1. As-doped a-Ti<sub>0.33</sub>(Si,Ge)0.67/Si<sub>0.5</sub>Ge<sub>0.5</sub> contact (sample 4, dopant on Ge site 5 of the film, next to 3 Ti, 2 Ge and 1 Si): r2SCAN (our DFT code, on VASP's structure) segregation energy from the bulk -1.18 eV, shift of the electron barrier -0.0645 eV
2. Sb for Si in plane 1 (site 1, with 4 Si as neighbours) at a contact of amorphous Ni0.50Si0.50 on Si, sample 3: HSE06 + SOC segregation energy from the bulk -1.19 eV, shift of the electron barrier -0.403 eV
3. Sb-doped a-Ti<sub>0.50</sub>(Si,Ge)0.50/Si<sub>0.5</sub>Ge<sub>0.5</sub> contact (wide sample 4, dopant on Si site 5 in plane 1, with 4 Ti and 2 Si nearest neighbours): HSE06 + SOC (our DFT code) segregation energy from the bulk -0.724 eV, shift of the electron barrier -0.0145 eV
4. S for Si in the film (site 3, with 7 Ti and 1 Si as neighbours) at a contact of amorphous Ti0.50Si0.50 on Si, sample 7: HSE06 + SOC segregation energy from the bulk -2.43 eV, shift of the electron barrier -0.0257 eV
5. selenium incorporated in the film on the Si site surrounded by 2 Ti and 4 Si atoms (site 1) in wide sample 4 of silicon contacted with amorphous Ti<sub>0.50</sub>Si<sub>0.50</sub>: PET-MAD (a learned potential, unrelaxed) segregation energy from the bulk -1.40 eV
6. Ga for Si in plane 2 (site 3, with 4 Si as neighbours) at a contact of amorphous Ti0.50Si0.50 on Si, sample 22: r2SCAN (VASP, relaxed) segregation energy from the bulk -0.529 eV, shift of the electron barrier 0.401 eV, volume added by the dopant 1.84 Å³
7. P for Ge in plane 2 (site 3, with 1 Ge and 3 Si as neighbours) at a contact of amorphous Ti0.33(Si,Ge)0.67 on Si0.5Ge0.5, sample 3: HSE06 + SOC segregation energy from the bulk -0.947 eV, shift of the electron barrier -0.616 eV
8. Se substituting for Ge in an amorphous Ti<sub>0.50</sub>(Si,Ge)0.50 contact film on Si<sub>0.5</sub>Ge<sub>0.5</sub> (sample 22, site 3, 4 Ti and 2 Si neighbors): r2SCAN (VASP, relaxed) segregation energy from the bulk -2.48 eV, shift of the electron barrier 0.00822 eV, volume added by the dopant -0.990 Å³
9. sample 4 of the a-Ti<sub>0.62</sub>(Si,Ge)0.38/Si<sub>0.5</sub>Ge<sub>0.5</sub> contact stack with S in place of Si in the amorphous layer (site 5, coordination shell of 6 Ti, 1 Ge and 3 Si): PET-MAD (a learned potential, unrelaxed) segregation energy from the bulk -0.869 eV
10. boron impurity occupying silicon site 1 in plane 3, surrounded by 4 Si, at an amorphous Ti<sub>0.50</sub>Si<sub>0.50</sub> contact on silicon (sample 23): HSE06 + SOC (our DFT code) segregation energy from the bulk -0.807 eV, shift of the electron barrier 0.509 eV
11. amorphous Ti<sub>0.50</sub>(Si,Ge)0.50 contact to Si<sub>0.5</sub>Ge<sub>0.5</sub> with Ge replaced by B at film site 3 (neighbouring atoms 4 Ti and 3 Si, wide sample 3): PET-MAD (a learned potential, unrelaxed) segregation energy from the bulk -0.596 eV
12. Se dopant occupying Si site 2 in plane 1 of an amorphous Co<sub>0.50</sub>Si<sub>0.50</sub> contact to Si (2 Co and 3 Si nearest neighbors, sample 2): PET-MAD (a learned potential, unrelaxed) segregation energy from the bulk -1.53 eV
13. Al for Si in plane 3 (site 4, with 4 Si as neighbours) at a contact of amorphous Ti0.50Si0.50 on Si, sample 17: r2SCAN (VASP, relaxed) segregation energy from the bulk -1.28 eV, shift of the electron barrier 0.400 eV, volume added by the dopant -1.56 Å³
14. carbon impurity in a cavity of the amorphous Ti<sub>0.50</sub>Si<sub>0.50</sub> overlayer at its contact with the silicon substrate (site 3, neighbouring 1 Ti and 4 Si, sample 2): HSE06 + SOC segregation energy from the bulk -0.395 eV, shift of the electron barrier 0.0696 eV
15. a-Ti<sub>0.50</sub>Si<sub>0.50</sub>/Si contact sample #27 with Si-site Sb in the film (site #10, neighbors 7 × Ti, 1 × Si): r2SCAN (VASP, relaxed, spin orbit: False) segregation energy from the bulk -0.438 eV, shift of the electron barrier 0.0032 eV, volume added by the dopant 6.56 Å³
16. P in a void of the film (site 1, with 4 Pt and 2 Si as neighbours) at a contact of amorphous Pt0.50Si0.50 on Si, sample 1: PET-MAD (a learned potential, unrelaxed) segregation energy from the bulk 1.35 eV
17. arsenic impurity occupying silicon site 1 in plane 1, surrounded by 4 Si, at an amorphous Y<sub>0.33</sub>Si<sub>0.67</sub> contact on silicon (sample 4): r2SCAN (VASP, relaxed) segregation energy from the bulk -0.57 eV, shift of the electron barrier -0.273 eV, volume added by the dopant 5.24 Å³
18. substitutional P on Si site 3 of plane 5, with 4 Si nearest neighbors, in wide sample 3 of an amorphous Ti<sub>0.50</sub>Si<sub>0.50</sub> contact to Si: r2SCAN (VASP, unrelaxed) segregation energy from the bulk -0.271 eV, shift of the electron barrier -0.318 eV
19. arsenic impurity occupying germanium site 2 in plane 2, surrounded by 4 Ge, at an amorphous Ti<sub>0.50</sub>Ge<sub>0.50</sub> contact on germanium (sample 1): r2SCAN (VASP, relaxed) segregation energy from the bulk -0.49 eV, shift of the electron barrier -0.249 eV, volume added by the dopant 0.842 Å³
20. As dopant occupying Si site 1 in plane 1 of an amorphous Co<sub>0.50</sub>Si<sub>0.50</sub> contact to Si (1 Co and 3 Si nearest neighbors, sample 2): r2SCAN (VASP, relaxed) segregation energy from the bulk -0.841 eV, shift of the electron barrier -0.206 eV, volume added by the dopant 4.09 Å³
21. carbon dopant occupying void site 3, next to 1 Ti and 2 Ge atoms, in the amorphous layer of a-Ti<sub>0.50</sub>(Si,Ge)0.50/Si<sub>0.5</sub>Ge<sub>0.5</sub> contact sample 4: HSE06 + SOC segregation energy from the bulk -1.18 eV, shift of the electron barrier -0.0246 eV
22. Ga for Ge in plane 3 (site 5, with 2 Ge and 2 Si as neighbours) at a contact of amorphous Ti0.50(Si,Ge)0.50 on Si0.5Ge0.5, wide sample 7: r2SCAN (our DFT code, on VASP's structure) segregation energy from the bulk -0.215 eV, shift of the electron barrier 0.196 eV
23. indium impurity occupying silicon site 4 in plane 4, surrounded by 4 Si, at an amorphous Ti<sub>0.50</sub>Si<sub>0.50</sub> contact on silicon (sample 2): r2SCAN (VASP, relaxed) segregation energy from the bulk -0.708 eV, shift of the electron barrier 0.515 eV, volume added by the dopant 6.85 Å³
24. substitutional Al on Ge site 3 of plane 3, with 3 Ge and 1 Si nearest neighbors, in sample 4 of an amorphous Ti<sub>0.33</sub>(Si,Ge)0.67 contact to Si<sub>0.5</sub>Ge<sub>0.5</sub>: HSE06 + SOC segregation energy from the bulk -1.04 eV, shift of the electron barrier 0.520 eV
25. Sn for Ge in the film (site 4, with 2 Ti, 3 Ge and 1 Si as neighbours) at a contact of amorphous Ti0.33(Si,Ge)0.67 on Si0.5Ge0.5, sample 4: HSE06 + SOC segregation energy from the bulk -0.522 eV, shift of the electron barrier -0.0251 eV
26. a-Ni<sub>0.50</sub>Ge<sub>0.50</sub>/Ge contact sample #2 with Ge-site C in the film (site #1, neighbors 2 × Ni, 3 × Ge): PET-MAD (a learned potential, unrelaxed) segregation energy from the bulk 0.754 eV
27. As for Si in plane 2 (site 1, with 4 Si as neighbours) at a contact of amorphous Ti0.50Si0.50 on Si, sample 14: PET-MAD (a learned potential, unrelaxed) segregation energy from the bulk -0.249 eV
28. phosphorus impurity occupying silicon site 3 in plane 3, surrounded by 4 Si, at an amorphous Co<sub>0.50</sub>Si<sub>0.50</sub> contact on silicon (sample 2): HSE06 (our DFT code, unrelaxed) segregation energy from the bulk -0.643 eV, shift of the electron barrier -0.934 eV
29. tin impurity occupying silicon site 1 in plane 4, surrounded by 4 Si, at an amorphous Hf<sub>0.50</sub>Si<sub>0.50</sub> contact on silicon (sample 4): r2SCAN (VASP, relaxed, force limit: 0.01) segregation energy from the bulk 0.161 eV, shift of the electron barrier 0.000731 eV, volume added by the dopant 7.38 Å³
30. tin impurity occupying silicon site 4 in plane 5, surrounded by 4 Si, at an amorphous Ti<sub>0.33</sub>Si<sub>0.67</sub> contact on silicon (sample 4): r2SCAN (VASP, relaxed, force limit: 0.01, spin orbit: False) segregation energy from the bulk -0.0601 eV, shift of the electron barrier -0.0171 eV, volume added by the dopant 6.54 Å³